compound & case & functional & remark & result \\
\hline
am-SiO$_2$ with a surface concentration of 4.1 Si-CH$_3$ moieties per nm² & O atom (bonded to C and Hf, and to Si of the surface) of intact adsorbed Hf(OMe)4, coverage = 0.69/nm2 & HSE06 ΔSCF on r2SCAN+rVV10 geometries & its lab check passed, but had no case like this; one small patch, and a learned potential made the glass & binding energy E$_b$ of the oxygen 1s level with respect to the vacuum level of the surface without adsorbates (calibrated to one measured line) 537.80 eV; oxygen 1s core-electron binding energy shift (ΔCEBE) from the same level in the substrate 0.52 eV \\
(-111)-oriented monoclinic HfO$_2$ after surface hydroxylation (2.3 × 10¹⁴ terminal and 2.3 × 10¹⁴ bridging OH groups/cm²) & surface O atom (bonded to Hf, and to Hf of the adsorbate; level with the adsorbate-free surface's top heavy atom) beside the adsorbed product of the step (O)2Hf(C5H5)(NMe2)* + H2O → (O)2Hf(C5H5)(OH)* + HNMe2 (earlier: HfCp(NMe2)3 binds at O-H and loses NMe2 as HNMe2, then the grafted group loses NMe2 as HNMe2 to another O-H), coverage = 0.76/nm2 & r2SCAN ΔSCF on r2SCAN+rVV10 geometries & its lab check passed, but had no case like this; the product may have lower forms & binding energy E$_b$ of the oxygen 1s level with respect to the vacuum level of the surface without adsorbates (calibrated to one measured line) 534.45 eV; oxygen 1s core-electron binding energy shift (ΔCEBE) from the same level in the substrate -0.75 eV; O 1s initial-state shift vs. the substrate line -0.77 eV; O 1s XPS shift due to final-state effects, measured from the substrate's own peak 0.02 eV \\
hydroxylated α-Al2O3(0001), with 15.3 bridging OH per nm² & O atom (in C8H8O2Ru; bonded to C; one of 2 alike) of the adsorbed product of the step Ru(chd)(CO)3 → Ru(chd)(CO)2* + CO (chd = 1,3-cyclohexadiene), coverage 0.73 per nm² & HSE06 ΔSCF on r2SCAN+rVV10 geometries & its lab check passed, but had no case like this; the product may have lower forms & binding energy E$_b$ of the oxygen 1s level with respect to the vacuum level of the surface without adsorbates (calibrated to one measured line) 537.42 eV; oxygen 1s core-electron binding energy shift (ΔCEBE) from the same level in the substrate 3.26 eV \\